Simulation summary

With DFT (r2SCAN), we obtain for Sc₃NiIr [Pmmn, no. 59] a 3d-projected electron count per Sc site in the occupied bands of 1.8, a Sc 3d-band center vs. EF (occupied states) of -1.99 eV, a 3d-projected electron count per Ni site in the occupied bands of 8.8, a Ni 3d-band center vs. EF (occupied states) of -2.11 eV, a 5d-projected electron count per Ir site in the occupied bands of 8.1 and an Ir 5d-band center vs. EF (occupied states) of -3.07 eV.
With r2SCAN+rVV10, we obtain for C₆H₆N₄ [P2₁/c, no. 14] a 2p-projected electron count per C site in the occupied bands of 2.7, an occupied C 2p band center relative to the valence band maximum of -5.61 eV, a 1s-projected electron count per H site in the occupied bands of 0.6, an occupied H 1s band center relative to the valence band maximum of -7.73 eV, a 2p-projected electron count per N site in the occupied bands of 3.6 and an occupied N 2p band center relative to the valence band maximum of -5.24 eV.
Calculations on Ge(BF4)2 [C2] with r2SCAN+rVV10 yield a 2p-projected electron count per F site in the occupied bands of 5.5 and an occupied F 2p band center relative to the valence band maximum of -3.25 eV.
Calculations on Y₂CTe [R3m, no. 160] with DFT (r2SCAN) yield a 4d-projected electron count per Y site in the occupied bands of 1.9, a 2p-projected electron count per C site in the occupied bands of 3.4, a C 2p-band center vs. EF (occupied states) of -1.52 eV, a 5s-projected electron count per Te site in the occupied bands of 1.6, a Te 5s-band center vs. EF (occupied states) of -11.28 eV and a 5p-projected electron count per Te site in the occupied bands of 4.6.
With DFT (r2SCAN), we obtain for HfTa(PO4)3 [R3c] a 5d-projected electron count per Hf site in the occupied bands of 1.7, an occupied Hf 5d band center relative to the valence band maximum of -3.87 eV, a 5d-projected electron count per Ta site in the occupied bands of 2.3, an occupied Ta 5d band center relative to the valence band maximum of -4.62 eV, a 3p-projected electron count per P site in the occupied bands of 1.0 and an occupied P 3p band center relative to the valence band maximum of -5.16 eV.
Calculations on copper(II) oxide (CuO) [C2/m, no. 12] with r2SCAN+U yield a 3d-projected electron count per Cu site in the occupied bands of 9.2, an occupied Cu 3d band center relative to the valence band maximum of -4.26 eV, a 2p-projected electron count per O site in the occupied bands of 5.2 and an occupied O 2p band center relative to the valence band maximum of -4.02 eV.
Calculations on RaCeMn2O5 [P4/mmm] with r2SCAN+U yield a 2p-projected electron count per O site in the occupied bands of 5.1 and an O 2p-band center vs. EF (occupied states) of -4.09 eV.
Calculations on NaVSi2O6 [C2/c] with r2SCAN+U yield a 3d-projected electron count per V site in the occupied bands of 3.1, an occupied V 3d band center relative to the valence band maximum of -2.14 eV, a 3p-projected electron count per Si site in the occupied bands of 0.9, an occupied Si 3p band center relative to the valence band maximum of -6.26 eV, a 2p-projected electron count per O site in the occupied bands of 5.2 and an occupied O 2p band center relative to the valence band maximum of -4.45 eV.
With r2SCAN+rVV10, we obtain for Rb₃H₂I [P3̄m1, no. 164] a 4p-projected electron count per Rb site in the occupied bands of 6.0, an occupied Rb 4p band center relative to the valence band maximum of -10.39 eV, a 1s-projected electron count per H site in the occupied bands of 1.6, an occupied H 1s band center relative to the valence band maximum of -0.24 eV, a 5p-projected electron count per I site in the occupied bands of 5.7 and an occupied I 5p band center relative to the valence band maximum of -1.28 eV.
With DFT (r2SCAN), we obtain for Ta₂V₄Ga₃C₃ [C2/c, no. 15] a 4p-projected electron count per Ga site in the occupied bands of 2.3, a Ga 4p-band center vs. EF (occupied states) of -3.63 eV, a 2p-projected electron count per C site in the occupied bands of 3.3 and a C 2p-band center vs. EF (occupied states) of -4.88 eV.
With DFT (r2SCAN), we obtain for GeSiON2 [Cm] a 2p-projected electron count per O site in the occupied bands of 5.1, an occupied O 2p band center relative to the valence band maximum of -3.42 eV, a 2p-projected electron count per N site in the occupied bands of 4.5 and an occupied N 2p band center relative to the valence band maximum of -3.24 eV.
Calculations on Hf2Ru5ZnB2 [P4/mbm] with DFT (r2SCAN) yield a 2p-projected electron count per B site in the occupied bands of 2.5 and a B 2p-band center vs. EF (occupied states) of -4.04 eV.
With r2SCAN+rVV10, we obtain for La₈As₃Se₄S [R3̄m, no. 166] a 5d-projected electron count per La site in the occupied bands of 2.0, a 4f-projected electron count per La site in the occupied bands of 0.2, a La 4f-band center vs. EF (occupied states) of -2.37 eV, a 4s-projected electron count per As site in the occupied bands of 1.4, an As 4s-band center vs. EF (occupied states) of -10.64 eV and a 4p-projected electron count per As site in the occupied bands of 3.7.
Calculations on Tl₂ZnVF₆ [Fm3̄m, no. 225] with r2SCAN+U yield a 3d-projected electron count per V site in the occupied bands of 3.4, an occupied V 3d band center relative to the valence band maximum of -0.65 eV, a 2p-projected electron count per F site in the occupied bands of 5.7 and an occupied F 2p band center relative to the valence band maximum of -5.84 eV.
Calculations on Ti₄ZnAlO₂ [P6̄m2, no. 187] with DFT (r2SCAN) yield a 3d-projected electron count per Ti site in the occupied bands of 2.9, a Ti 3d-band center vs. EF (occupied states) of -1.97 eV, a 3d-projected electron count per Zn site in the occupied bands of 9.9, a Zn 3d-band center vs. EF (occupied states) of -7.07 eV, a 3p-projected electron count per Al site in the occupied bands of 2.3 and an Al 3p-band center vs. EF (occupied states) of -3.17 eV.
Calculations on Zr₆Fe₂In [Immm, no. 71] with DFT (r2SCAN) yield a 5p-projected electron count per In site in the occupied bands of 2.6 and an In 5p-band center vs. EF (occupied states) of -2.25 eV.
With DFT (r2SCAN), we obtain for Rb2KNaPb4 [Cmcm] a 4p-projected electron count per Rb site in the occupied bands of 6.0, an occupied Rb 4p band center relative to the valence band maximum of -12.96 eV, a 3p-projected electron count per K site in the occupied bands of 6.0, an occupied K 3p band center relative to the valence band maximum of -15.87 eV, a 6s-projected electron count per Pb site in the occupied bands of 1.7 and an occupied Pb 6s band center relative to the valence band maximum of -8.09 eV.
With DFT (r2SCAN), we obtain for MgTiPtZn [F-43m] a 3d-projected electron count per Ti site in the occupied bands of 3.2, a Ti 3d-band center vs. EF (occupied states) of -1.80 eV, a 5d-projected electron count per Pt site in the occupied bands of 9.1, a Pt 5d-band center vs. EF (occupied states) of -3.85 eV, a 3d-projected electron count per Zn site in the occupied bands of 10 and a Zn 3d-band center vs. EF (occupied states) of -7.55 eV.
Calculations on Ra₃SeS₂ [P3̄m1, no. 164] with r2SCAN+rVV10 yield a 4p-projected electron count per Se site in the occupied bands of 5.5, an occupied Se 4p band center relative to the valence band maximum of -0.52 eV, a 3p-projected electron count per S site in the occupied bands of 5.5 and an occupied S 3p band center relative to the valence band maximum of -0.76 eV.
With r2SCAN+rVV10, we obtain for CsSc2Br6 [C2/m] a 5p-projected electron count per Cs site in the occupied bands of 6.0, an occupied Cs 5p band center relative to the valence band maximum of -9.84 eV, a 3d-projected electron count per Sc site in the occupied bands of 1.7, a 4p-projected electron count per Br site in the occupied bands of 5.5 and an occupied Br 4p band center relative to the valence band maximum of -4.52 eV.
With r2SCAN+rVV10, we obtain for C6H8N2O2S [P-1] a 2p-projected electron count per C site in the occupied bands of 2.5, an occupied C 2p band center relative to the valence band maximum of -5.33 eV, a 1s-projected electron count per H site in the occupied bands of 0.6, an occupied H 1s band center relative to the valence band maximum of -5.13 eV, a 2p-projected electron count per O site in the occupied bands of 4.6 and an occupied O 2p band center relative to the valence band maximum of -3.63 eV.
With DFT (r2SCAN), we obtain for potassium disulfate (K₂S₂O₇) [C2/c, no. 15] a 3p-projected electron count per K site in the occupied bands of 6.0, an occupied K 3p band center relative to the valence band maximum of -10.64 eV, a 3p-projected electron count per S site in the occupied bands of 1.3, an occupied S 3p band center relative to the valence band maximum of -6.05 eV, a 2p-projected electron count per O site in the occupied bands of 4.9 and an occupied O 2p band center relative to the valence band maximum of -2.64 eV.
Calculations on ZrFe₄Ga [F4̄3m, no. 216] with DFT (r2SCAN) yield a 4p-projected electron count per Ga site in the occupied bands of 2.6 and a Ga 4p-band center vs. EF (occupied states) of -3.42 eV.
Calculations on arsenic selenide (As₂Se₃) [R3̄m, no. 166] with r2SCAN+rVV10 yield a 4s-projected electron count per As site in the occupied bands of 1.9, an occupied As 4s band center relative to the valence band maximum of -10.45 eV, a 4p-projected electron count per As site in the occupied bands of 2.7, a 4p-projected electron count per Se site in the occupied bands of 4.3 and an occupied Se 4p band center relative to the valence band maximum of -3.06 eV.